First-principles data

amorphous hydrogenated silicon with 10 at.% hydrogen content (simulated as H12Si108), reaction Si-H + HBr → Si-Br + H2 of one molecule with one Si-H bond, at one 1.49 Å bond picked for a low transition state, with the attacked Si bonded to H at 1.49, Si at 2.32, Si at 2.32 and Si at 2.35 Å, and the leaving H to 1 Si by transition-state theory on r²SCAN+rVV10 (remark: not checked against measurements; a learned potential made the glass; other bonds change too; some cells of the glass have a lower form; may be several orders of magnitude too high; the highest of 3 saddles; a higher saddle may lie on the way; no tunnelling or back reaction) → log10 of the rate per bond in s⁻¹ (in equilibrium with the gas at 1 bar, 25 °C) 4.3
pristine monoclinic ZrO2(-111), surface Zr atom (bonded to 6 O, and to O and C of the adsorbate; 0.9 Å below the adsorbate-free surface's top heavy atom) beside intact adsorbed CO2, coverage 0.75 per nm² by r²SCAN+rVV10 → shortest bond length Zr-O 2.08 Å, longest bond length Zr-O 2.32 Å, bond length Zr-O (to the adsorbate) 2.28 Å, bond length Zr-C (to the adsorbate) 2.54 Å